Cs3TeO4F in P-43m; PBEsol+D4 (remark: without LO-TO splitting); ω_max(Γ) 770 cm⁻¹
TiPt2S2Se4 in C2/m; rVV10 (remark: without LO-TO splitting); ω_max(Γ) 288 cm⁻¹
Ta3W5N8 in C2/m; PBEsol (remark: doubtful); mixing energy relative to WN and TaN in the P63mc structure -19.61 meV atom⁻¹
Ag4TiTe4 in I-42m, biaxial ε∥ = -3%, (110) plane; HSE06; theoretical direct gap Eg,dir 1.877 eV; strain energy Es 11.37 meV atom⁻¹; average of the two in-plane principal stresses (tension taken as positive) -2.112 GPa
K3Cd2Cl7 in I4/mmm, using the Rb3Cd2Cl7 cell parameters; PBEsol; theoretical direct gap Eg,dir 2.897 eV
Sc3PdO in I4/mcm; r2SCAN; density of states within about 0.2 eV of the Fermi energy 0.828 states/eV per atom
TaMo5 in P-3m1; r2SCAN; V/N 16.0 Å³/atom
Rb2SrCd2S4 in C2/m, +2% biaxial strain in the (001) plane; r2SCAN; V/N 29.8 Å³/atom
Ag2BiSbSe4 in P2/m; HSE06; formation energy per atom -0.25 eV per atom
Ir3Zn in P-6m2; MACE-MPA-0 (machine-learned potential) (remark: without LO-TO splitting); ω_max(Γ) 177 cm⁻¹
Nb4N5 in I4/m, +1.6% biaxial strain parallel to (001), zero out-of-plane strain; r2SCAN; density of states within about 0.2 eV of the Fermi energy 0.233 states/eV per atom; strain energy Es 11.34 meV atom⁻¹; average of the two in-plane principal stresses (tension taken as positive) 9.560 GPa
MgRuGa in Pmmm; optB88-vdW; frequency of the lowest Γ-point optical mode (negative values denote imaginary frequencies) 141.0 cm⁻¹
γ-TiAl; PBEsol; frequency of the lowest Γ-point optical mode (negative values denote imaginary frequencies) 271.1 cm⁻¹
CaYPd4In2 in P-6m2; PBEsol; frequency of the lowest Γ-point optical mode (negative values denote imaginary frequencies) 57.92 cm⁻¹; ab-plane electron-phonon resistivity at 300 K 10.90 μΩ-cm; phonon resistivity ρph parallel to c at T = 300 K 24.50 μΩ-cm; electron-phonon coupling strength λ 0.297; electron MFP at 300 K 9.602 nm
Ni2PdSn in P4/mmm; r2SCAN; density of states within about 0.4 eV of the Fermi energy 0.723 states/eV per atom; polycrystalline shear modulus in the Voigt-Reuss-Hill approximation 75.45 GPa; modulus of elasticity (Hill average) 198.4 GPa; maximum zone-centre vibrational frequency of the computational cell 255.5 cm⁻¹; νH 0.315; polycrystalline longitudinal sound velocity 5.209 km/s
AlSe in Pnnm; r2SCAN; density ρ 3.297 g/cm3; average nearest-neighbor distance ⟨dNN⟩ 2.432 angstrom; lattice constant a 5.907 angstrom; lattice parameter b 9.450 angstrom; length of lattice vector c 3.823 angstrom; mean distance d_avg of the 4 nearest atoms from the Al site 2.475 angstrom